Calculated properties

r²SCAN+rVV10 predicts that a neutral tellurium vacancy (V_Te) (site 3 of 5) in WMo3Se3Te5 in Pm (24-atom cell, from the pure elements) (remark: doubtful: it includes the strain energy of another functional's geometry) has a defect formation enthalpy ΔHf of 2.6 eV.
DFT (PBE) gives neutral antisite phosphorus on the gallium sublattice (P_Ga) in Al3GaP4 in P-43m (32-atom cell, from the pure elements) a defect formation enthalpy ΔHf of 2.5 eV.
SevenNet-l3i5 (machine-learned potential) gives a neutral germanium vacancy (V_Ge) in zinc-blende SiGe in F-43m (32-atom cell, Si-rich) a defect formation enthalpy ΔHf of 2.2 eV.
DFT (r2SCAN) gives a neutral tellurium vacancy (V_Te) (site 2 of 2) in a sheet of As2Te3 (30-atom cell, Te-rich) a defect formation enthalpy ΔHf of 0.6 eV.
DFT (r2SCAN) predicts that neutral antisite tantalum on the cobalt sublattice (Ta_Co) (site 1 of 2) in TaCo2 in R-3m (under +1% of biaxial strain in the (111) plane, 24-atom cell, Co-rich) has a defect formation enthalpy ΔHf of 2.0 eV.
PET-OMAD-S+D3(BJ) (machine-learned potential) gives a neutral P vacancy (next to 2 Al and 2 Ga) in InGaAlP3 in Imm2 (30-atom cell, from the pure elements) a defect formation enthalpy ΔHf of 3.5 eV.
MACE-MPA-0 (machine-learned potential) predicts that a neutral germanium vacancy (V_Ge) in kesterite-type Cu2ZnGeSe4 (32-atom cell, from the pure elements) has a defect formation enthalpy ΔHf of 2.0 eV.
DFT (PBEsol) gives a neutral phosphorus interstitial (P_i) in Al3InP4 in P-43m (32-atom cell, from the pure elements) a defect formation enthalpy ΔHf of 3.2 eV.